Simulation summary

Q: What does PBE0-D3(BJ)//ωB97X-D3(BJ) give for the product complex of the gas-phase ligand exchange MoOCl4 + Al(N(CH3)2)3 → MoO(N(CH3)2)Cl3 + Al(N(CH3)2)2Cl (singlet) (remark: not checked against measurements)?
A: The enthalpy at 298 K relative to the separated reactants is -97.9 kJ/mol.

Task: estimate the PW6B95-D3(BJ)//ωB97X-D3(BJ) result for the product complex of the gas-phase ligand exchange InCl3 + SiH2I2 → InCl2I + SiH2ClI (singlet) (remark: not checked against measurements).
Answer: enthalpy at 298 K relative to the separated reactants -82.1 kJ/mol

Q: What does PW6B95-D3(BJ)//ωB97X-D3(BJ) give for the product complex of the gas-phase protolysis TaCp(CO)4 + HCOOH → Ta(HCOO)(CO)4 + CpH (singlet) (remark: not checked against measurements)?
A: The enthalpy at 298 K relative to the separated reactants is 88.3 kJ/mol.

Task: estimate the ωB97M-V//ωB97X-D3(BJ) result for the reactant complex of the gas-phase ligand exchange WH2Cp2 + AlI3 → WHCp2I + AlHI2 (spin-zero state) (remark: not checked against measurements).
Answer: enthalpy at 298 K relative to the separated reactants -145.7 kJ/mol

Q: What does r2SCAN-D4//ωB97X-D3(BJ) give for the encounter complex in the gas-phase protolytic reaction of SiBr2(OH)2 with H2O yielding SiBr(OH)3 and HBr (spin-zero state) (remark: not checked against measurements)?
A: The enthalpy at 298 K relative to the separated reactants is -32.2 kJ/mol.

Q: What does PW6B95-D3(BJ)//ωB97X-D3(BJ) give for an intermediate of the gas-phase ligand exchange Rh(CH2CHCH2)(CO)2 + GeH4 → RhH(CO)2 + GeH3CH2CHCH2 (singlet, whose only reacting bonds are the old Rh-C and the new Rh-H) (remark: not checked against measurements)?
A: The enthalpy at 298 K relative to the separated reactants is -8.8 kJ/mol.

Task: estimate the PBE0-D3(BJ)//ωB97X-D3(BJ) result for the product complex of the gas-phase protolysis Hf(N(CH3)2)3Cp + HCOOH → Hf(N(CH3)2)3(HCOO) + CpH (spin-zero state) (remark: not checked against measurements).
Answer: enthalpy at 298 K relative to the separated reactants -50.3 kJ/mol

Q: What does r2SCAN-D4//ωB97X-D3(BJ) give for the reactant complex of the gas-phase abstraction TaH3Cp2 + O → TaH2Cp2 + OH (spin multiplicity 3) (remark: not checked against measurements; strong spin-orbit coupling is left out)?
A: The enthalpy at 298 K relative to the separated reactants is -78.2 kJ/mol.

Task: estimate the ωB97M-V//ωB97X-D3(BJ) result for the reactant complex of the gas-phase abstraction Rh(acac)(cod) + CH3 → Rh(CH3C(O)CHC(CH2)O)(cod) + CH4 (doublet; acac: acetylacetonate, cod: 1,5-cyclooctadiene) (remark: not checked against measurements).
Answer: enthalpy at 298 K relative to the separated reactants -61.8 kJ/mol

Q: What does r2SCAN-D4//ωB97X-D3(BJ) give for the reactant complex of the gas-phase protolysis Rh(cod)Cp + HBr → Rh(cod)Br + CpH (singlet; cod: 1,5-cyclooctadiene) (remark: not checked against measurements)?
A: The enthalpy at 298 K relative to the separated reactants is -30.3 kJ/mol.

Q: What does ωB97M-V//ωB97X-D3(BJ) give for the product complex of the gas-phase ligand exchange Pt(CH3)2(cod) + Al(C2H5)3 → Pt(C2H5)(CH3)(cod) + Al(C2H5)2(CH3) (singlet; cod: 1,5-cyclooctadiene) (remark: not checked against measurements)?
A: The enthalpy at 298 K relative to the separated reactants is -62.3 kJ/mol.

Q: What does r2SCAN-D4//ωB97X-D3(BJ) give for the product complex of the gas-phase ligand exchange Ni(CH2CHCH2)Cp + SiCl4 → NiCpCl + SiCl3CH2CHCH2 (spin-zero state) (remark: not checked against measurements)?
A: The enthalpy at 298 K relative to the separated reactants is -30.2 kJ/mol.

Task: estimate the PBE0-D3(BJ)//ωB97X-D3(BJ) result for the reactant complex of the gas-phase silylation YCl3 + SiH2Cl2 → Y(SiHCl2)Cl2 + HCl (singlet) (remark: not checked against measurements).
Answer: enthalpy at 298 K relative to the separated reactants -60.8 kJ/mol

Task: estimate the ωB97M-V//ωB97X-D3(BJ) result for the complex of WH2F4 with AlH2F formed when WHF5 and AlH3 exchange ligands in the gas phase (spin-zero state) (remark: not checked against measurements).
Answer: enthalpy at 298 K relative to the separated reactants -255.0 kJ/mol

Task: estimate the ωB97M-V//ωB97X-D3(BJ) result for the reactant complex of the gas-phase protolysis Sn(CH3O)3Cl + CH3OH → Sn(CH3O)4 + HCl (singlet) (remark: not checked against measurements).
Answer: enthalpy at 298 K relative to the separated reactants -51.1 kJ/mol

Q: What does PW6B95-D3(BJ)//ωB97X-D3(BJ) give for the encounter complex in the gas-phase protolytic reaction of Al(CH3O)(CH3)Cl with CH3OH yielding Al(CH3O)2Cl and CH4 (spin-zero state) (remark: not checked against measurements)?
A: The enthalpy at 298 K relative to the separated reactants is -92.8 kJ/mol.

Task: estimate the ωB97M-V//ωB97X-D3(BJ) result for the pre-reactive complex for the oxidative addition reaction Mo(CH2CHCHCH2)2 + SiH2Cl2 → MoH(CH2CHCHCH2)2(SiHCl2) in the gas phase (spin multiplicity 3) (remark: not checked against measurements).
Answer: enthalpy at 298 K relative to the separated reactants -22.6 kJ/mol

Q: What does PW6B95-D3(BJ)//ωB97X-D3(BJ) give for an intermediate of the gas-phase oxidative addition NbCp(CO)3 + CH4 → NbH(CH3)Cp(CO)3 (spin singlet, new bonds made and old ones not yet broken, off-path) (remark: not checked against measurements)?
A: The enthalpy at 298 K relative to the separated reactants is -37.3 kJ/mol.

Task: estimate the PW6B95-D3(BJ)//ωB97X-D3(BJ) result for the reactant complex of the gas-phase insertion TaH3Cp2 + SiH2 → TaH2(SiH3)Cp2 (spin-zero state) (remark: not checked against measurements).
Answer: enthalpy at 298 K relative to the separated reactants -121.7 kJ/mol

Task: estimate the PW6B95-D3(BJ)//ωB97X-D3(BJ) result for the reactant complex of the gas-phase protolysis Ta(CH3)3Cl2 + HBr → Ta(CH3)3BrCl + HCl (singlet) (remark: not checked against measurements).
Answer: enthalpy at 298 K relative to the separated reactants -12.1 kJ/mol

Task: estimate the ωB97M-V//ωB97X-D3(BJ) result for the reactant complex of the gas-phase protolysis Ru(Me-amd)2(CO)2 + N2H4 → Ru(Me-amd)(NH2NH)(CO)2 + HMe-amd (singlet; HMe-amd: N,N'-dimethylacetamidine, Me-amd: N,N'-dimethylacetamidinate) (remark: not checked against measurements).
Answer: enthalpy at 298 K relative to the separated reactants -34.0 kJ/mol

Q: What does ωB97M-V//ωB97X-D3(BJ) give for an intermediate complex in the ligand exchange TiBr4 + Ga(CH3)3 → Ti(CH3)Br3 + Ga(CH3)2Br in the gas phase (singlet state, after bond formation but before bond cleavage) (remark: not checked against measurements)?
A: The enthalpy at 298 K relative to the separated reactants is 6.0 kJ/mol.

Q: What does r2SCAN-D4//ωB97X-D3(BJ) give for an intermediate complex in the ligand exchange ScCl3 + In(CH3)3 → Sc(CH3)Cl2 + In(CH3)2Cl in the gas phase (singlet state, after bond formation but before bond cleavage) (remark: not checked against measurements)?
A: The enthalpy at 298 K relative to the separated reactants is -134.7 kJ/mol.

Q: What does ωB97M-V//ωB97X-D3(BJ) give for the encounter complex in the gas-phase protolytic reaction of Hf(CH3O)(OH)3 with H2O yielding Hf(OH)4 and CH3OH (spin-zero state) (remark: not checked against measurements)?
A: The enthalpy at 298 K relative to the separated reactants is -50.3 kJ/mol.

Q: What does r2SCAN-D4//ωB97X-D3(BJ) give for the product-side complex in the gas-phase protolytic ligand exchange NbHF4 + H2 → NbH2F3 + HF (spin-zero state) (remark: not checked against measurements)?
A: The enthalpy at 298 K relative to the separated reactants is 146.3 kJ/mol.

Task: estimate the r2SCAN-D4//ωB97X-D3(BJ) result for the prereactive complex in the gas-phase abstraction reaction of Cl atoms with IrH(PF3)4 forming Ir(PF3)4 and HCl (2S+1 = 2) (remark: not checked against measurements; strong spin-orbit coupling is left out).
Answer: enthalpy at 298 K relative to the separated reactants -123.3 kJ/mol

Task: estimate the PBE0-D3(BJ)//ωB97X-D3(BJ) result for the product-side complex in the gas-phase protolytic ligand exchange Hf(CH3O)4 + HI → Hf(CH3O)3I + CH3OH (spin-zero state) (remark: not checked against measurements).
Answer: enthalpy at 298 K relative to the separated reactants -89.1 kJ/mol

Q: What does PW6B95-D3(BJ)//ωB97X-D3(BJ) give for the reactant complex of the gas-phase protolysis TaH(NH2)2Cp2 + NH3 → Ta(NH2)3Cp2 + H2 (spin-zero state) (remark: not checked against measurements)?
A: The enthalpy at 298 K relative to the separated reactants is -5.3 kJ/mol.

Q: What does ωB97M-V//ωB97X-D3(BJ) give for the reactant complex of the gas-phase ligand exchange Cu(acac)2 + SiH(CH3)3 → CuH(acac) + Si(CH3)3(OC(CH3)(CHC(CH3)(O))) (doublet; acac: acetylacetonate) (remark: not checked against measurements)?
A: The enthalpy at 298 K relative to the separated reactants is -24.8 kJ/mol.

Task: estimate the r2SCAN-D4//ωB97X-D3(BJ) result for the reactant complex of the gas-phase abstraction V(N(CH3)2)4 + CH3 → V(CH3NCH2)(N(CH3)2)3 + CH4 (triplet) (remark: not checked against measurements).
Answer: enthalpy at 298 K relative to the separated reactants -4.4 kJ/mol

Q: What does r2SCAN-D4//ωB97X-D3(BJ) give for the reactant complex of the gas-phase insertion Ti(N(CH3)2)2Cl2 + SiCl2 → Ti(N(CH3)2)2(SiCl3)Cl (singlet) (remark: not checked against measurements)?
A: The enthalpy at 298 K relative to the separated reactants is -41.8 kJ/mol.

Q: What does r2SCAN-D4//ωB97X-D3(BJ) give for the reactant complex of the gas-phase ligand exchange RuHCl(CO)3 + BH3 → RuH2(CO)3 + BH2Cl (singlet) (remark: not checked against measurements)?
A: The enthalpy at 298 K relative to the separated reactants is -72.5 kJ/mol.